| Formula | Functional | Result |
|---|---|---|
| As migration along the Si⁰–Si²⁺–O path at the Si(001)/SiO2 interface under -3.5% strain (model A, entry 4, Si–Si distance 2.37 Å, Si–O–Si angle 126°) | HSE06 (VASP, on relaxed structures, arrangements: 3) | formation energy with respect to the atom in crystalline silicon 3.53 eV; reaction energy ΔE for the diffusion step 0.328 eV |
| O hop in model B, entry 9 (Si(001)/SiO2 interface, path Si(0)-Si(+2)-NH with NH replacing O, r(Si-Si) = 2.33 Å, θ(Si-O-Si) = 137°) at ε = +2.0% | r2SCAN (VASP, on a learned potential's structure) | formation energy with respect to the atom in crystalline silicon -1.08 eV; reaction energy ΔE for the diffusion step 4.20 eV |
| Si hopping along Si⁰-Si²⁺-O at a Si(001)/SiO2 interface, model B (entry 46: Si-Si 2.34 Å, Si-O-Si 150°) at +7.0% strain | PET-MAD (a learned potential) | formation energy with respect to the atom in crystalline silicon 3.07 eV; reaction energy ΔE for the diffusion step 0.168 eV |
| P migration along O-Si⁴⁺-O at the Si(110)/SiO2 interface under +2.4% strain (model C, around site 5, Si-O-Si angles 129° and 154°) | HSE | formation energy with respect to the atom in crystalline silicon 2.94 eV; reaction energy ΔE for the diffusion step -0.507 eV |
| Pb hopping along Si⁰-Si¹⁺-CH2(for O) at a Si(110)/SiO2 interface, model C (entry 45: Si-Si 2.39 Å, Si-O-Si 141°) at +5.0% strain | PET-MAD (a learned potential) | formation energy with respect to the atom in crystalline silicon 2.81 eV; reaction energy ΔE for the diffusion step -1.76 eV |
| C migration along Si²⁺–O–Si⁴⁺ at a rough Si(001)/SiO2 interface (across 26, Si–O–Si bond angle 159°) | r2SCAN (VASP, relaxed) | formation energy with respect to the atom in crystalline silicon 4.09 eV; reaction energy ΔE for the diffusion step -0.323 eV; migration energy 0.0032 eV |
| Pt hopping along O-Si⁴⁺-O at a Si(001)/SiO2 interface, model A (around 1: Si-O-Si 118° and 132°) | PET-MAD (a learned potential) | formation energy with respect to the atom in crystalline silicon 3.34 eV; migration energy 1.17 eV |
| S hopping along Si⁴⁺-O-S(for Si⁴⁺) in amorphous SiO2, model A (across 31: Si-O-Si 142°) | HSE | formation energy with respect to the atom in crystalline silicon 1.29 eV; reaction energy ΔE for the diffusion step -1.34 eV; migration energy 0.0491 eV |